Relaxed structures from a DFT study of antisite disorder in Hf2Si (I4/mcm); long-range order parameter 0.74, where 1 is ordered and 0 random

They can include metastable forms, forms that only their symmetry keeps from distorting, and reference structures, such as a clean host or a free molecule. Many lattices were held, and may come from another functional. Learned potentials proposed many of the starting structures, and made any amorphous part.

A periodic cell (140 Hf and 70 Si atoms), relaxed in PBEsol with the lattice free:
210
Lattice="-12.9508 -6.4659 5.1265 -6.597 13.079 -5.2499 -3.3 -9.8049 -13.1122" pbc="T T T"
Si -10.01 3.16 -16.926
Hf -7.549 -2.248 -15.782
Hf -9.034 0.648 -15.785
Hf -12.17 2.361 -15.566
Hf -8.909 3.086 -14.453
Hf -9.793 -3.21 -14.381
Si -15.942 -1.049 -14.202
Hf -13.441 -0.202 -14.144
Hf -14.044 -4.293 -13.316
Hf -18.701 -2.085 -13.265
Hf -8.768 -7.543 -13.175
Hf -8.757 5.626 -13.186
Hf -5.518 -8.789 -13.108
Hf -10.881 -5.492 -13.115
Hf -10.976 1.171 -13.083
Hf -14.159 2.391 -13.101
Hf -7.553 -4.351 -13.039
Hf -20.701 -4.25 -13.034
Hf -8.823 -0.873 -12.972
Hf -12.014 4.374 -13.037
Hf -11.961 -2.198 -12.886
Si -7.232 2.069 -12.564
Hf -16.088 -2.825 -12.106
Si -15.246 -0.279 -12.079
Si -9.861 -9.698 -11.889
Si -19.593 -6.461 -11.88
Si -13.108 -6.45 -11.881
Si -9.779 3.233 -11.872
Si -6.525 -6.554 -11.801
Si -9.788 -3.227 -11.712
Si -6.538 -0.099 -11.711
Si -12.97 0.386 -11.535
Si -10.405 5.382 -11.002
Hf -12.084 -10.714 -10.651
Hf -8.989 -11.93 -10.597
Hf -14.118 -8.673 -10.608
Hf -7.613 -8.722 -10.567
Hf -17.37 -7.505 -10.576
Hf -10.867 -7.489 -10.609
Hf -15.333 -5.406 -10.601
Hf -18.698 -4.131 -10.625
Si -20.162 -1.738 -10.637
Hf -4.311 -7.614 -10.477
Hf -8.779 -5.481 -10.478
Hf -5.535 -4.32 -10.51
Hf -12.082 -4.205 -10.519
Hf -7.646 4.261 -10.473
Hf -7.589 -2.238 -10.443
Hf -10.839 -0.93 -10.399
Hf -17.365 -0.713 -10.429
Hf -8.766 1.095 -10.435
Hf -8.891 7.47 -10.447
Hf -13.988 -1.935 -10.332
Hf -15.319 1.531 -10.264
Hf -12.039 2.645 -10.275
Si -16.385 -3.097 -9.452
Si -13.029 -12.873 -9.325
Si -16.311 -9.728 -9.277
Si -9.844 -9.716 -9.258
Si -19.59 -6.473 -9.335
Si -13.087 -6.452 -9.298
Si -19.572 0.326 -9.252
Si -6.542 -6.545 -9.201
Si -9.833 -3.207 -9.166
Hf -12.357 5.822 -9.218
Si -6.579 -0.027 -9.134
Si -13.023 0.272 -9.07
Si -9.696 3.274 -9.063
Si -6.654 6.444 -9.094
Hf -18.856 -2.246 -8.2
Si -15.089 -13.637 -8.059
Hf -10.988 7.992 -8.071
Hf -17.247 -12.022 -7.975
Hf -10.753 -11.997 -7.997
Hf -14.071 -10.703 -7.997
Hf -18.521 -8.685 -7.988
Hf -12.058 -8.659 -8.015
Hf -15.288 -7.489 -7.967
Hf -8.819 -7.483 -7.98
Hf -17.397 -5.472 -8.035
Hf -14.007 -4.234 -8.01
Hf -17.296 1.43 -8.045
Hf -4.359 -5.569 -7.907
Hf -10.86 -5.417 -7.922
Hf -7.608 -4.29 -7.902
Hf -5.577 -2.255 -7.882
Hf -15.301 -0.67 -7.867
Hf -12.043 -2.079 -7.812
Hf -8.798 -0.998 -7.824
Hf -4.37 0.933 -7.759
Hf -10.779 1.116 -7.788
Hf -7.573 2.182 -7.795
Hf -14.1 2.455 -7.78
Hf -5.571 4.238 -7.792
Hf -8.884 5.568 -7.767
Hf -7.542 8.54 -7.648
Si -11.837 3.828 -7.474
Hf -16.334 -3.119 -6.853
Si -12.921 -12.822 -6.703
Si -16.302 -9.737 -6.698
Si -9.878 -9.706 -6.746
Si -13.037 -6.453 -6.666
Si -13.201 6.671 -6.699
Si -6.614 -6.508 -6.586
Si -3.439 -3.371 -6.644
Si -9.825 -3.219 -6.577
Hf -19.348 0.104 -6.613
Si -6.57 -0.017 -6.51
Si -13.05 0.196 -6.534
Si -9.7 3.246 -6.47
Si -16.371 3.433 -6.531
Si -6.482 6.374 -6.526
Hf -9.715 9.091 -6.018
Hf -10.954 5.592 -5.453
Hf -15.219 -11.945 -5.44
Hf -11.992 -10.651 -5.392
Hf -14.084 -8.681 -5.372
Hf -7.829 -8.675 -5.405
Hf -10.822 -7.479 -5.422
Hf -15.221 -5.563 -5.387
Hf -14.118 4.396 -5.356
Hf -17.311 -7.547 -5.327
Hf -8.759 -5.481 -5.3
Hf -18.532 -4.32 -5.287
Hf -12.048 -4.214 -5.291
Hf -5.593 -4.245 -5.315
Hf -14.002 -2.008 -5.26
Hf -4.37 -1.06 -5.269
Hf -15.294 1.222 -5.255
Hf -7.599 -2.211 -5.25
Hf -10.861 -0.968 -5.185
Hf -5.481 2.178 -5.154
Hf -12.021 2.331 -5.196
Hf -7.543 4.228 -5.222
Hf -4.305 5.488 -5.195
Si -8.563 6.86 -5.167
Hf -5.557 8.708 -5.193
Hf -17.219 -0.987 -5.107
Hf -8.739 1.061 -5.139
Hf -18.683 2.46 -5.139
Hf -7.651 10.802 -5.044
Hf -2.351 -2.936 -4.318
Hf -16.194 -3.316 -4.054
Si -13.201 6.576 -4.125
Si -16.27 -9.776 -4.041
Si -13.01 -6.476 -4.046
Si -9.771 -3.252 -4.03
Si -16.359 3.411 -4.008
Si -9.812 3.37 -3.982
Si -6.488 -0.063 -3.933
Si -13.095 0.189 -3.945
Si -3.288 3.304 -3.942
Si -6.483 6.39 -3.908
Si -10.012 10.015 -3.663
Hf -11.808 -8.642 -2.856
Hf -10.998 7.54 -2.904
Hf -7.916 8.564 -2.89
Hf -10.777 -5.453 -2.76
Hf -12.023 4.401 -2.756
Hf -14.037 -10.632 -2.678
Hf -15.202 -7.558 -2.662
Hf -8.809 -7.501 -2.688
Hf -7.593 -4.252 -2.737
Hf -13.927 -4.2 -2.708
Hf -8.782 -0.992 -2.674
Hf -15.311 -0.83 -2.667
Hf -10.842 1.145 -2.661
Hf -17.354 1.172 -2.68
Si -7.186 2.083 -2.666
Hf -14.103 2.399 -2.669
Hf -8.82 5.542 -2.674
Hf -15.474 5.635 -2.741
Si -11.881 -2.387 -2.628
Hf -5.51 -2.208 -2.608
Hf -4.214 0.989 -2.64
Hf -5.463 4.197 -2.611
Hf -18.552 4.292 -2.567
Hf -2.527 -1.347 -2.098
Si -13.256 6.509 -1.588
Si -12.956 -6.357 -1.453
Si -9.786 -3.241 -1.402
Si -16.281 -3.141 -1.4
Si -13.07 0.171 -1.389
Si -9.817 3.331 -1.385
Si -6.479 -0.012 -1.33
Si -3.232 3.249 -1.294
Si -16.318 3.394 -1.333
Si -13.425 -8.571 -0.812
Hf -15.32 -5.301 -0.234
Hf -14.041 -2.078 -0.184
Hf -10.842 -0.939 -0.164
Hf -10.855 -7.461 -0.054
Hf -8.842 -5.434 -0.124
Hf -12.029 -4.233 -0.142
Hf -5.766 -4.197 -0.076
Hf -7.663 -2.12 -0.071
Hf -15.267 1.139 -0.08
Hf -8.745 1.136 -0.147
Hf -12.048 2.371 -0.073
Hf -14.124 4.462 -0.049
Hf -4.35 -1.01 0.052
Si -9.931 -3.151 1.178
Si -13.019 0.085 1.204
Hf -13.498 -6.727 1.293
Si -13.927 -3.983 1.865
Hf -7.813 -4.287 2.33
Hf -12.041 -2.139 2.535
Hf -15.179 -1.005 2.524
Hf -10.982 -5.322 2.685
Si -13.004 -6.661 3.946

A periodic cell (140 Hf and 70 Si atoms), relaxed in PBEsol with the lattice free:
210
Lattice="-3.2809 -3.3163 -13.0722 -3.2574 -16.354 2.5498 -16.2983 3.2804 2.5964" pbc="T T T"
Si -6.446 -6.513 -11.767
Si -9.829 -3.325 -11.743
Si -7.175 -8.675 -10.683
Hf -17.275 -1.08 -10.584
Hf -7.5 -15.497 -10.528
Hf -8.72 -12.145 -10.455
Hf -12.006 -10.922 -10.479
Hf -5.544 -10.882 -10.511
Hf -4.226 -7.548 -10.53
Hf -15.274 -5.519 -10.499
Hf -5.474 -4.277 -10.503
Hf -14.035 -2.271 -10.485
Hf -8.761 -5.533 -10.423
Hf -7.626 -2.213 -10.44
Hf -10.845 -7.587 -10.307
Hf -11.973 -4.398 -10.325
Hf -6.413 -18.938 -9.554
Si -12.993 -13.192 -9.391
Si -19.585 -6.559 -9.26
Si -16.285 -3.255 -9.288
Si -3.325 -3.154 -9.309
Si -9.888 -16.379 -9.229
Si -6.451 -13.164 -9.234
Si -16.277 -9.766 -9.199
Si -6.415 -6.524 -9.164
Si -9.774 -3.285 -9.161
Si -9.894 -9.992 -9.122
Si -13.122 -6.586 -9.133
Hf -12.205 -15.442 -8.159
Si -21.453 -13.599 -8.16
Si -13.758 -11.148 -8.201
Hf -5.512 -15.559 -8.079
Hf -8.579 -14.301 -8.094
Hf -17.325 -5.503 -8.088
Hf -18.666 -1.987 -8.116
Hf -18.459 -15.349 -7.956
Hf -15.212 -14.216 -7.962
Hf -5.56 -8.943 -7.963
Hf -18.495 -8.842 -7.986
Hf -8.755 -7.765 -8.04
Hf -14.122 -17.493 -7.933
Hf -17.192 -12.017 -7.904
Hf -20.518 -10.882 -7.929
Hf -12.237 -8.913 -7.916
Hf -15.342 -7.527 -7.857
Si -10.555 -5.684 -7.927
Hf -4.185 -5.401 -7.932
Hf -14.111 -4.316 -7.878
Hf -7.553 -4.323 -7.913
Hf -15.202 -1.023 -7.937
Hf -10.797 -12.298 -7.783
Hf -4.345 -12.122 -7.814
Hf -5.51 -2.255 -7.767
Hf -11.995 -2.228 -7.808
Hf -7.91 -17.306 -7.679
Hf -8.79 -1.225 -7.691
Hf -7.755 -11.127 -7.596
Si -16.266 -16.393 -6.654
Si -6.385 -13.364 -6.661
Si -10.072 -9.92 -6.681
Si -12.869 -13.398 -6.554
Si -19.36 -13.054 -6.635
Si -16.297 -9.732 -6.603
Hf -19.485 -6.63 -6.581
Si -13.146 -6.59 -6.584
Si -9.819 -3.362 -6.574
Hf -16.555 -3.198 -6.647
Si -13.063 0.03 -6.594
Hf -6.452 -6.647 -6.472
Si -3.318 -3.286 -6.401
Hf -10.355 -15.321 -6.063
Si -8.673 -13.026 -5.728
Hf -12.532 -10.913 -5.536
Si -10.877 -0.666 -5.466
Hf -17.158 -14.12 -5.407
Hf -18.432 -10.814 -5.354
Hf -7.849 -8.982 -5.44
Hf -10.967 -7.639 -5.431
Hf -8.85 -5.598 -5.442
Hf -11.965 -4.439 -5.377
Hf -7.491 -15.556 -5.322
Hf -14.062 -15.451 -5.339
Hf -20.473 -15.301 -5.325
Hf -13.935 -2.227 -5.264
Hf -17.477 -0.839 -5.267
Hf -5.483 -17.52 -5.172
Hf -5.468 -11.007 -5.233
Hf -15.289 -5.536 -5.186
Hf -7.577 -2.516 -5.248
Hf -14.275 -8.615 -5.088
Hf -17.323 -7.682 -5.113
Hf -2.347 -5.521 -5.119
Hf -18.69 -4.408 -5.072
Hf -5.454 -4.373 -5.071
Hf -4.335 -1.087 -5.099
Si -15.627 -11.893 -5.025
Hf -4.279 -7.725 -5.048
Si -10.882 -13.04 -4.784
Si -10.315 -9.997 -4.316
Si -6.457 -13.369 -4.108
Si -13.279 -13.021 -4.073
Hf -19.492 -13.101 -3.97
Si -13.011 -6.492 -3.973
Si -9.788 -3.535 -4.009
Si -3.258 -9.906 -3.869
Si -16.383 -9.784 -3.85
Si -19.622 -6.631 -3.874
Si -3.254 -3.292 -3.854
Hf -16.349 -3.166 -3.942
Si -12.976 0.043 -3.919
Si -9.797 -16.555 -3.81
Hf -7.114 -0.177 -3.7
Hf -6.898 -7.054 -3.616
Hf -7.908 -11.253 -3.548
Hf -12.036 -15.127 -3.053
Hf -8.913 -14.156 -2.928
Hf -11.864 -2.218 -2.766
Hf -5.446 -15.46 -2.65
Hf -15.329 -14.134 -2.731
Hf -4.19 -12.138 -2.665
Hf -14.199 -10.899 -2.71
Hf -12.235 -8.778 -2.67
Hf -10.784 -5.622 -2.689
Si -9.178 -1.565 -2.75
Hf -18.433 -15.373 -2.615
Hf -17.299 -12.01 -2.572
Hf -20.535 -10.914 -2.641
Hf -18.588 -8.845 -2.574
Hf -17.348 -5.6 -2.551
Hf -4.293 -5.526 -2.556
Hf -13.955 -4.251 -2.629
Hf -2.263 -1.069 -2.621
Hf -15.11 -0.982 -2.572
Hf -17.316 0.986 -2.564
Hf -10.992 -11.859 -2.512
Hf -5.566 -9.264 -2.503
Hf -7.535 -4.327 -2.542
Hf -5.419 -2.253 -2.507
Si -15.198 -7.312 -2.44
Hf -9.374 -9.273 -2.097
Si -8.682 -6.846 -1.76
Hf -6.525 -13.029 -1.501
Si -13.143 -13.143 -1.423
Si -12.858 -0.003 -1.362
Si -19.504 -13.133 -1.297
Si -3.209 -9.871 -1.299
Si -16.329 -9.823 -1.298
Si -13 -6.467 -1.325
Si -9.808 -3.421 -1.316
Si -16.299 -3.273 -1.279
Si -3.241 -3.284 -1.255
Si -6.466 0.023 -1.179
Si -6.4 -6.341 -1.07
Hf -13.839 -15.521 -0.253
Hf -8.697 -12.048 -0.218
Hf -12.274 -10.872 -0.185
Hf -10.829 -14 -0.112
Hf -14.115 -8.688 -0.057
Hf -15.245 -5.481 -0.057
Hf -14.024 -2.23 -0.053
Hf -15.17 0.954 -0.091
Hf -7.643 -15.357 -0.05
Hf -17.269 -14.136 -0.047
Hf -15.292 -12.037 -0.04
Hf -18.479 -10.898 0.043
Hf -7.43 -8.654 0.016
Hf -17.29 -7.596 -0.046
Hf -10.806 -7.373 -0.04
Hf -2.23 -5.501 -0.012
Hf -18.539 -4.353 0.007
Hf -11.984 -4.284 -0.023
Hf -7.603 -2.205 -0.031
Hf -0.999 -2.218 -0.008
Hf -17.307 -1.023 0.001
Hf -8.757 0.996 -0.026
Hf -4.203 -14.192 0.056
Hf -5.375 -10.838 0.076
Hf -4.283 -7.633 0.054
Hf -4.315 -1.052 0.077
Hf -5.44 -4.22 0.187
Hf -8.641 -5.303 0.265
Si -10.548 -0.9 0.567
Hf -9.883 -9.807 0.883
Si -13.079 -13.181 1.183
Si -6.504 -13.112 1.211
Si -12.969 0.006 1.249
Si -19.522 -13.132 1.276
Si -16.253 -9.8 1.285
Si -3.188 -9.847 1.313
Si -13.031 -6.481 1.267
Si -16.292 -3.261 1.259
Si -6.472 -6.513 1.429
Si -9.777 -3.218 1.412
Hf -5.668 -15.359 2.514
Hf -15.24 -14.118 2.516
Hf -10.848 -12.092 2.474
Hf -13.993 -10.863 2.507
Hf -7.5 -10.85 2.474
Hf -14.054 -4.264 2.54
Hf -15.241 -0.992 2.502
Hf -8.75 -14.121 2.558
Hf -17.31 -12.024 2.627
Hf -18.434 -8.769 2.578
Hf -12.005 -8.67 2.621
Hf -15.21 -7.512 2.557
Hf -17.309 -5.496 2.564
Hf -10.813 -5.47 2.602
Si -19.558 -13.266 3.703
Si -13.005 -13.117 3.799
Si -16.083 -9.74 3.804

A periodic cell (140 Hf and 70 Si atoms), relaxed in PBEsol with the lattice free:
210
Lattice="-13.037 6.5674 -0.0616 3.2758 9.7644 12.9378 3.2427 9.938 -13.0634" pbc="T T T"
Hf 1.07 10.999 -12.991
Si -9.762 16.519 -11.804
Si -0.612 11.099 -10.625
Hf -8.848 14.265 -10.571
Hf 1.014 8.948 -10.49
Hf -4.278 12.042 -10.532
Hf 2.29 12.266 -10.474
Hf -5.425 15.496 -10.539
Hf -7.532 17.51 -10.511
Hf -2.21 14.205 -10.436
Hf -6.509 13.244 -9.27
Si 3.236 9.98 -9.207
Si 0.059 13.303 -9.158
Si -3.232 16.423 -9.21
Hf 2.218 7.757 -7.97
Hf -1.146 8.99 -7.993
Hf 0.988 11.025 -7.963
Si -2.597 11.802 -7.947
Hf 2.276 14.289 -7.873
Hf -7.611 15.535 -7.915
Hf -5.443 17.476 -7.899
Hf -8.72 18.743 -7.947
Hf -5.604 10.861 -7.828
Hf -4.051 14.142 -7.843
Hf -1.023 15.49 -7.833
Hf -8.731 12.047 -7.683
Si -0.082 6.842 -6.722
Si -6.415 13.264 -6.677
Si 3.196 9.986 -6.638
Si 0.067 13.245 -6.639
Si -3.305 16.45 -6.579
Si -6.453 19.644 -6.58
Si -3.396 9.847 -6.511
Si -10.714 12.532 -5.927
Hf -1.099 11.043 -5.452
Hf 0.964 9.001 -5.368
Hf 2.229 12.228 -5.355
Hf -8.826 14.354 -5.407
Hf -7.589 17.514 -5.379
Hf -2.213 7.724 -5.294
Hf -4.078 12.215 -5.338
Hf 4.309 14.242 -5.311
Hf -5.593 15.436 -5.318
Hf 1.037 15.475 -5.315
Hf -4.242 18.68 -5.258
Si -2.029 14.09 -5.246
Hf -5.577 8.924 -5.141
Si -7.838 10.496 -5.063
Hf -1.192 17.468 -5.064
Hf 0.335 6.337 -4.149
Si 3.214 9.997 -4.052
Hf -6.694 12.765 -4.146
Si -6.548 19.713 -4.062
Si -3.241 9.928 -3.998
Si 0.076 13.186 -4.01
Si -3.385 16.361 -4.011
Si 3.281 16.446 -4.005
Si -9.922 9.756 -3.877
Si 0.087 19.573 -3.857
Hf 1.01 10.973 -2.752
Hf -2.194 12.182 -2.785
Hf -4.369 14.158 -2.773
Hf -7.605 15.414 -2.832
Hf -1.093 15.377 -2.783
Hf -5.57 17.479 -2.754
Hf -8.778 18.78 -2.789
Hf -4.402 20.741 -2.784
Hf 2.298 7.795 -2.7
Hf -7.633 8.766 -2.7
Hf -1.013 8.858 -2.739
Hf -9.003 11.98 -2.666
Hf 2.235 14.26 -2.712
Hf 1.074 17.397 -2.669
Si -2.793 18.516 -2.654
Hf -7.565 21.957 -2.747
Hf -2.279 5.706 -2.551
Hf -4.35 7.746 -2.587
Hf -5.389 10.806 -2.57
Hf 1.076 4.207 -2.386
Hf -2.756 22.778 -1.661
Si 0.069 6.64 -1.468
Si 3.224 10.004 -1.495
Si 0.003 13.189 -1.466
Si -3.386 16.335 -1.456
Si -6.531 19.753 -1.495
Si -3.155 9.99 -1.416
Si -6.588 13.098 -1.412
Si 3.266 16.479 -1.407
Si -6.516 6.59 -1.325
Si -9.734 9.754 -1.275
Si 0.115 19.547 -1.317
Si -3.277 3.279 -1.231
Si 4.108 14.179 -0.256
Hf -8.882 14.335 -0.348
Hf -5.596 15.429 -0.253
Hf -7.604 17.614 -0.333
Hf -2.277 7.723 -0.154
Hf 1.057 8.908 -0.152
Hf 2.238 12.214 -0.194
Hf -2.25 14.186 -0.227
Hf 0.982 15.443 -0.17
Hf -1.152 17.436 -0.24
Hf -4.385 18.628 -0.194
Hf -2.161 20.482 -0.175
Hf -5.464 21.962 -0.193
Hf -1.023 4.256 -0.096
Hf -7.489 10.772 -0.096
Hf -1.004 10.956 -0.147
Hf -10.631 12.032 -0.051
Hf 5.508 17.473 -0.091
Hf 2.306 18.68 -0.067
Hf -10.778 5.469 -0.045
Hf -4.274 5.534 0.007
Hf -8.738 7.524 -0.014
Hf -11.967 8.797 -0.004
Si -5.317 9.11 -0.029
Hf -4.302 12.147 -0.041
Hf 1.089 21.846 0.026
Hf -7.372 4.412 0.081
Si -3.198 22.891 1.021
Si 3.215 9.991 1.076
Si 0.02 13.182 1.1
Si -3.401 16.406 1.127
Si -6.5 19.699 1.14
Hf 0.018 6.504 1.174
Si -3.18 9.92 1.213
Si 3.244 16.497 1.173
Si 0.052 19.594 1.185
Si -3.184 3.358 1.285
Si -6.457 6.548 1.312
Si -9.696 9.765 1.258
Hf -6.804 13.28 1.4
Si -7.595 15.787 1.542
Hf 2.312 14.292 2.323
Hf -1.161 15.407 2.341
Hf -2.22 18.703 2.296
Hf -2.259 12.108 2.447
Hf -8.757 18.734 2.445
Hf -7.602 21.915 2.367
Hf -4.287 7.633 2.475
Hf 2.289 7.616 2.49
Hf -1.013 8.848 2.518
Hf -5.452 10.842 2.508
Hf 1.172 10.856 2.464
Hf -4.319 14.177 2.537
Hf -5.806 17.428 2.483
Hf 0.984 17.395 2.466
Hf -4.338 20.659 2.471
Hf -7.478 8.733 2.568
Hf -2.27 5.54 2.653
Hf -8.784 11.873 2.732
Hf 1.237 4.309 2.753
Hf -9.118 16.145 3.672
Si 3.267 16.492 3.723
Si 0.049 6.604 3.841
Si -3.279 9.817 3.815
Hf 0.089 13.149 3.754
Hf -3.485 16.689 3.812
Si -0.128 19.572 3.752
Si -6.56 19.745 3.796
Si -9.66 9.68 3.884
Si -6.444 12.918 3.993
Hf -1.038 10.657 5.032
Hf -2.462 14.358 4.97
Hf 1.031 15.557 5.034
Hf -2.15 7.54 5.091
Hf -5.523 8.648 5.102
Hf 1.133 8.807 5.133
Hf 2.381 11.953 5.141
Hf 4.272 14.298 5.106
Hf -7.468 10.725 5.247
Hf -8.775 13.792 5.248
Hf -1.132 17.473 5.16
Si -10.668 11.846 5.292
Hf -4.212 12.033 5.261
Hf -5.55 15.25 5.262
Hf -7.404 17.632 5.361
Hf -4.58 18.699 5.534
Hf -0.362 13.037 6.363
Si -9.705 16.334 6.356
Si 0.039 6.568 6.469
Si -6.465 12.977 6.534
Si -3.335 16.397 6.501
Hf -3.339 9.696 6.556
Si -6.755 19.822 6.637
Hf 2.114 14.164 7.391
Hf -7.587 15.293 7.631
Hf 1.128 10.7 7.727
Hf -8.779 11.994 7.7
Hf 2.246 7.537 7.764
Hf -0.945 8.734 7.819
Hf -4.293 14.125 7.801
Hf -1.079 15.471 7.761
Si -5.491 16.909 7.799
Hf -8.912 18.635 7.82
Hf -2.346 11.914 8.065
Hf -5.402 10.936 8.165
Hf 0.116 13.041 9.045
Si -6.663 13.183 8.954
Si -9.731 16.296 9.019
Si -3.211 16.318 9.107
Hf -5.487 15.401 10.309
Hf -7.546 17.345 10.307
Hf 1.088 8.717 10.374
Hf -8.745 14.077 10.354
Hf -2.271 14.081 10.431
Hf -0.977 10.736 10.541
Hf 2.323 11.926 10.469
Si -3.666 11.715 10.585
Si -9.73 16.308 11.639
